Calculated properties

| Formula | Symmetry | System | Method | Remark | Result | lab value |
|---|---|---|---|---|---|---|
| Be₄HgTe₅ (beryllium mercury telluride) | I4̄m2 | - | MGGAC | - | onset of strong absorption (10 per μm) 2.943 eV; reflectance at 589 nm 22.35 %; refractive index at 589 nm 2.793; extinction coefficient at 589 nm 0.000; refractive index at 193 nm 2.317; extinction coefficient at 193 nm 2.954 | - |
| ZnCdNbN₃ (zinc cadmium niobium nitride) | Cm | - | PBEsol | - | onset of strong absorption (10 per μm) 2.668 eV; reflectance at 589 nm 28.54 %; refractive index at 589 nm 3.293; extinction coefficient at 589 nm 0.046; refractive index at 193 nm 2.057; extinction coefficient at 193 nm 1.887 | - |
| CaIrO3-type MgGeO₃ | - | - | MN15-L | - | onset of strong absorption (10 per μm) 5.641 eV; reflectance at 589 nm 9.177 %; refractive index at 589 nm 1.869; extinction coefficient at 589 nm 0.000; refractive index at 193 nm 2.072; extinction coefficient at 193 nm 0.203 | MgGeO3 (phase not stated): refractive index = 1.759 (at 589 nm, greatest principal value) |
| Ag1 I6 Mn1 Sn1 Tl1 | R3 | - | DSH | - | onset of strong absorption (10 per μm) 3.560 eV; reflectance at 589 nm 17.52 %; refractive index at 589 nm 2.440; extinction coefficient at 589 nm 0.000; refractive index at 193 nm 1.970; extinction coefficient at 193 nm 1.645 | - |
| Cs₂PdCdBr₆ (cesium palladium cadmium bromide) | I4/mmm | - | DD-r²SCANH | - | onset of strong absorption (10 per μm) 2.498 eV; reflectance at 589 nm 16.67 %; refractive index at 589 nm 2.380; extinction coefficient at 589 nm 0.000; refractive index at 193 nm 1.554; extinction coefficient at 193 nm 0.214 | - |
| Ca1 Cd1 O6 Se1 Zn1 | R3 | keeping the CaZnCdTeO₆ lattice | HSE06 | doubtful: a control may not isolate what it is meant to, or may not be quite as described | onset of strong absorption (10 per μm) 4.505 eV | - |
| SnPb₅O₈ (tin lead oxide) | P1̄ | - | PBE0 | - | onset of strong absorption (10 per μm) 4.460 eV; reflectance at 589 nm 14.33 %; refractive index at 589 nm 2.218; extinction coefficient at 589 nm 0.000; refractive index at 193 nm 2.441; extinction coefficient at 193 nm 1.606 | - |
| Mg4 O8 Pb1 Si1 | P3m1 | - | r2SCAN | - | onset of strong absorption (10 per μm) 3.161 eV; reflectance at 589 nm 11.00 %; refractive index at 589 nm 1.992; extinction coefficient at 589 nm 0.000; refractive index at 193 nm 1.924; extinction coefficient at 193 nm 0.120 | - |
| BaBi₂HfO₆ (barium bismuth hafnium oxide) | R3 | - | HSE06 | - | onset of strong absorption (10 per μm) 4.255 eV; reflectance at 589 nm 14.22 %; refractive index at 589 nm 2.211; extinction coefficient at 589 nm 0.000; refractive index at 193 nm 2.631; extinction coefficient at 193 nm 1.132 | - |
| YBiO2Te | P21/m | on the lattice of LaBiO2Te | PBEsol | - | onset of strong absorption (10 per μm) 2.240 eV; reflectance at 589 nm 35.98 %; refractive index at 589 nm 3.970; extinction coefficient at 589 nm 0.320; refractive index at 193 nm 1.198; extinction coefficient at 193 nm 1.670 | - |
| AgAlO2 | Pna21 | -1% biaxial strain in the (001) plane | r2SCAN | - | onset of strong absorption (10 per μm) 4.116 eV; reflectance at 589 nm 11.49 %; refractive index at 589 nm 2.019; extinction coefficient at 589 nm 0.101; refractive index at 193 nm 2.087; extinction coefficient at 193 nm 0.555 | - |
| AgNbO3 | C2/m | - | rev-vdW-DF2 | - | onset of strong absorption (10 per μm) 2.742 eV; reflectance at 589 nm 22.46 %; refractive index at 589 nm 2.802; extinction coefficient at 589 nm 0.006; refractive index at 193 nm 2.147; extinction coefficient at 193 nm 1.085 | - |
| Be1 Cd3 S3 Te1 | Amm2 | - | BEEF-vdW | - | onset of strong absorption (10 per μm) 2.682 eV; reflectance at 589 nm 23.27 %; refractive index at 589 nm 2.842; extinction coefficient at 589 nm 0.231; refractive index at 193 nm 1.960; extinction coefficient at 193 nm 1.833 | - |
| Cl1 F1 Yb1 | P4/nmm | external pressure of 3 GPa | HSE06 | - | onset of strong absorption (10 per μm) 8.671 eV; reflectance at 589 nm 7.471 %; refractive index at 589 nm 1.752; extinction coefficient at 589 nm 0.000; refractive index at 193 nm 1.944; extinction coefficient at 193 nm 0.000 | - |
| Al4 O4 Si1 | Cmc2₁ | - | PBEsol | - | onset of strong absorption (10 per μm) 3.520 eV; reflectance at 589 nm 15.56 %; refractive index at 589 nm 2.303; extinction coefficient at 589 nm 0.000; refractive index at 193 nm 1.296; extinction coefficient at 193 nm 1.101 | - |
| Ba2Bi2O7 | C2/m | - | rMS-RPBEl | - | onset of strong absorption (10 per μm) 2.033 eV; reflectance at 589 nm 22.89 %; refractive index at 589 nm 2.659; extinction coefficient at 589 nm 0.636; refractive index at 193 nm 1.736; extinction coefficient at 193 nm 0.257 | - |